LaCu4Fe3O12 [Im-3] was studied in r²SCAN, where its formation energy from the elements equals -1.36 eV atom⁻¹.
Within r²SCAN, monoclinic La3SmAl2 [P21/m, No. 11] is found to have a formation energy from the elements of -0.31 eV atom⁻¹.
Rb3TaTe4 [Cmc21] was studied in GGA-PBE, where its formation energy from the elements equals -0.80 eV atom⁻¹.
orthorhombic K2NaInAs2 [Ibam, No. 72] was studied in HSEsol, where its formation energy from the elements equals -0.58 eV atom⁻¹.
Within r2SCAN+D4, monoclinic (P3N3Br2Cl4)(Br2) [Cm, No. 8] is found to have a formation energy from the elements of -0.53 eV atom⁻¹.
tetragonal LaLuBi [I4/mmm, No. 139] was studied in r2SCAN+rVV10, where its formation energy from the elements equals -0.79 eV atom⁻¹.
Within r2SCAN+rVV10, orthorhombic KBa2Ta3O10 [Amm2, No. 38] is found to have a formation energy from the elements of -3.21 eV atom⁻¹.
trigonal Ca8NiC [P-3m1, No. 164] was studied in r²SCAN, where its formation energy from the elements equals 0.07 eV atom⁻¹.
Within r²SCAN, monoclinic TlIn3Te6 [Cm, No. 8] is found to have a formation energy from the elements of -0.35 eV atom⁻¹.
Within r2SCAN+U, tetragonal K4GaCr2F12 [I41md, No. 109] is found to have a formation energy from the elements of -3.03 eV atom⁻¹.
rhombohedral Hf2Te3 [R-3, No. 148] was studied in r2SCAN+rVV10, where its formation energy from the elements equals -0.91 eV atom⁻¹.
rhombohedral MgNi2TeO6 [R3, No. 146] was studied in r2SCAN+U, where its formation energy from the elements equals -1.66 eV atom⁻¹.
Within r2SCAN+rVV10, KLaTeS [R-3m] is found to have a formation energy from the elements of -1.94 eV atom⁻¹.
orthorhombic Mg2SiSe4 [Pna21, No. 33] was studied in r²SCAN, where its formation energy from the elements equals -1.02 eV atom⁻¹.
Within r2SCAN+rVV10, orthorhombic calcium azide (Ca(N3)2) [Fddd, No. 70] is found to have a formation energy from the elements of -0.26 eV atom⁻¹. When it is measured, the formation enthalpy is 3.5 kcal/mol (298 K).
hexagonal Ca5Ir9B2Sb2 [P-6m2, No. 187] was studied in r²SCAN, where its formation energy from the elements equals -0.64 eV atom⁻¹.